Task: estimate the r2SCAN+rVV10 result for the short-circuited W(110)/Pca2_1-ZrO2(001)/W(110) heterostructure (8 cation planes thick, bcc W strained to fit the film, abrupt single-domain model, polarization counted from cubic fluorite, with 1 O removed for each outermost cation at its top interface, polarized toward the top interface, planes counted from the interface that the polarization points away from) (remark: not checked against measurements).
Answer: layer-resolved density of states at E_F for cation layer 7 0.056 per eV per cation and layer-resolved density of states at E_F for cation layer 8 0.39 per eV per cation

Q: What does r2SCAN+rVV10 give for a shorted capacitor of tetragonal (P4mm) BaTiO3 (001) between Cr(001) electrodes (16 cation planes thick, ending in TiO2 below and BaO above, bcc Cr strained to fit the film, abrupt single-domain model, polarized away from the top interface, reached by spontaneous reversal from the opposite polarity, planes counted from the interface that the polarization points away from) (remark: not checked against measurements)?
A: The layer-resolved density of states at E_F for cation layer 7 is 0.0037 per eV per cation, the layer-resolved density of states at E_F for cation layer 8 is 0.23 per eV per cation, the layer-resolved density of states at E_F for cation layer 9 is 0.0026 per eV per cation, the layer-resolved density of states at E_F for cation layer 10 is 0.18 per eV per cation, the layer-resolved density of states at E_F for cation layer 11 is 0.0022 per eV per cation and the layer-resolved density of states at E_F for cation layer 12 is 0.17 per eV per cation.

Task: estimate the r2SCAN+rVV10 result for the CoSi2(001)/Pca2_1-HfO2(001)/CoSi2(001) junction in short circuit with Co termination of both electrodes (8 cation planes thick, fluorite-type CoSi2 strained to fit the film, abrupt single-domain model, polarization counted from cubic fluorite, polarized from bottom to top, with one O moved from the film's outermost layer into the electrode at the top interface, one per 52 Å², neutral cell, planes counted from the interface that the polarization points away from) (remark: not checked against measurements; the electrode is strained by up to 5.6%).
Answer: layer-resolved density of states at E_F for cation layer 7 0.014 per eV per cation and layer-resolved density of states at E_F for cation layer 8 0.15 per eV per cation

Q: What does r2SCAN+rVV10 give for the short-circuited Mo(110)/Pca2_1-ZrO2(001)/Mo(110) heterostructure (8 cation planes thick, bcc Mo strained to fit the film, abrupt single-domain model, polarization counted from cubic fluorite, with 1/2 O removed and 1/2 N added for each outermost cation at its top interface, polarized toward the top interface, planes counted from the interface that the polarization points away from) (remark: not checked against measurements)?
A: The layer-resolved density of states at E_F for cation layer 7 is 0.026 per eV per cation and the layer-resolved density of states at E_F for cation layer 8 is 0.20 per eV per cation.

Task: estimate the r2SCAN+rVV10 result for a shorted capacitor of polar (Pca21) Hf0.5Zr0.5O2 (001) between Ta(110) electrodes (8 cation planes thick, ordered alloy, bcc Ta strained to fit the film, abrupt single-domain model, polarization counted from cubic fluorite, polarized from bottom to top, with one O moved from the film's outermost layer into the electrode at the top interface, one per 79 Å², neutral cell, planes counted from the interface that the polarization points away from) (remark: not checked against measurements).
Answer: layer-resolved density of states at E_F for cation layer 7 0.015 per eV per cation and layer-resolved density of states at E_F for cation layer 8 0.28 per eV per cation

Task: estimate the r2SCAN+rVV10 result for a wurtzite-structured ZnO(0001) thin film with titanium (0001) top and bottom electrodes shorted together (8 cation planes thick, hcp Ti strained to fit the film, single domain, planes counted from the interface that the polarization points away from) (remark: not checked against measurements; an electrode reconstructed; an interface reacted).
Answer: layer-resolved density of states at E_F for cation layer 7 0.065 per eV per cation and layer-resolved density of states at E_F for cation layer 8 0.13 per eV per cation

Task: estimate the r2SCAN+rVV10 result for a shorted capacitor of polar (Pca21) HfO2 (001) between Ti-ended TiN(111) electrodes (8 cation planes thick, rock-salt TiN strained to fit the film, abrupt single-domain model, polarization counted from cubic fluorite, with 1/2 O added for each outermost cation at its top interface, polarized toward the top interface, planes counted from the interface that the polarization points away from) (remark: not checked against measurements).
Answer: layer-resolved density of states at E_F for cation layer 7 0.038 per eV per cation and layer-resolved density of states at E_F for cation layer 8 0.20 per eV per cation

Task: estimate the r2SCAN+rVV10 result for the CoSi2(001)/Pca2_1-Hf0.5Zr0.5O2(001)/CoSi2(001) junction in short circuit with Si termination of both electrodes (8 cation planes thick, ordered alloy, fluorite-type CoSi2 strained to fit the film, abrupt single-domain model, polarization counted from cubic fluorite, with 1/2 N added for each outermost cation at its top interface, polarized away from the top interface, planes counted from the interface that the polarization points away from) (remark: not checked against measurements; the electrode is strained by up to 5.1%).
Answer: layer-resolved density of states at E_F for cation layer 7 0.0062 per eV per cation and layer-resolved density of states at E_F for cation layer 8 0.19 per eV per cation

Q: What does r2SCAN+rVV10 give for the short-circuited Mo(110)/Pca2_1-Hf0.5Zr0.5O2(001)/Mo(110) heterostructure (8 cation planes thick, ordered alloy, bcc Mo strained to fit the film, abrupt single-domain model, polarization counted from cubic fluorite, with Mo in place of all the outermost cations and 1 O added for each outermost cation at its top interface, polarized toward the top interface, planes counted from the interface that the polarization points away from) (remark: not checked against measurements)?
A: The layer-resolved density of states at E_F for cation layer 7 is 0.024 per eV per cation and the layer-resolved density of states at E_F for cation layer 8 is 1.0 per eV per cation.

Q: What does r2SCAN+rVV10 give for the short-circuited W(110)/Pca2_1-HfO2(001)/W(110) heterostructure (8 cation planes thick, bcc W strained to fit the film, abrupt single-domain model, polarization counted from cubic fluorite, with 1/2 O removed for each outermost cation at its top interface, polarized away from the top interface, planes counted from the interface that the polarization points away from) (remark: not checked against measurements)?
A: The layer-resolved density of states at E_F for cation layer 7 is 0.0085 per eV per cation and the layer-resolved density of states at E_F for cation layer 8 is 0.23 per eV per cation.

Q: What does r2SCAN+rVV10 give for a capacitor at V = 0 (film: wurtzite Al0.67Sc0.33N (0001), both electrodes: CoSi2 (111) with Si termination) (8 cation planes thick, ordered alloy with zigzag chains of the rarer cation, fluorite-type CoSi2 strained to fit the film, abrupt single-domain model, polarized from bottom to top, with one N vacancy in the outermost layer at the top interface, one per 83 Å², neutral cell, planes counted from the interface that the polarization points away from) (remark: not checked against measurements; an electrode reconstructed)?
A: The layer-resolved density of states at E_F for cation layer 7 is 0.0087 per eV per cation and the layer-resolved density of states at E_F for cation layer 8 is 0.061 per eV per cation.

Q: What does r2SCAN+rVV10 give for a short-circuited Mo(110)/wurtzite Al0.67Sc0.33N(0001)/Mo(110) capacitor (8 cation planes thick, ordered alloy with zigzag chains of the rarer cation, bcc Mo strained to fit the film, abrupt single-domain model, with 1/3 N removed for each outermost cation at its top interface, polarized toward the top interface, planes counted from the interface that the polarization points away from) (remark: not checked against measurements)?
A: The layer-resolved density of states at E_F for cation layer 7 is 0.022 per eV per cation and the layer-resolved density of states at E_F for cation layer 8 is 0.088 per eV per cation.

Q: What does r2SCAN+rVV10 give for a wurtzite-structured Zn0.67Mg0.33O(0001) thin film with titanium (0001) top and bottom electrodes shorted together (film 8 cation planes thick, ordered alloy, zigzag chains of the rarer cation, hcp Ti coherently strained to the film, one domain, plane 1 next to the interface the polarization points away from) (remark: not checked against measurements; an electrode reconstructed; an interface reacted)?
A: The layer-resolved density of states at E_F for cation layer 7 is 0.038 per eV per cation and the layer-resolved density of states at E_F for cation layer 8 is 0.12 per eV per cation.

Task: estimate the r2SCAN+rVV10 result for an MFM capacitor at 0 V (ferroelectric: tetragonal P4mm PbZr0.5Ti0.5O3 (001), both electrodes: Cr (001)) (16 cation planes thick, ending in (Zr,Ti)O2 below and PbO above, ordered alloy, bcc Cr strained to fit the film, abrupt single-domain model, polarized away from the top interface, planes counted from the interface that the polarization points away from) (remark: not checked against measurements).
Answer: layer-resolved density of states at E_F for cation layer 7 0.0013 per eV per cation, layer-resolved density of states at E_F for cation layer 8 0.017 per eV per cation, layer-resolved density of states at E_F for cation layer 9 0.0011 per eV per cation, layer-resolved density of states at E_F for cation layer 10 0.033 per eV per cation, layer-resolved density of states at E_F for cation layer 11 0.0017 per eV per cation and layer-resolved density of states at E_F for cation layer 12 0.053 per eV per cation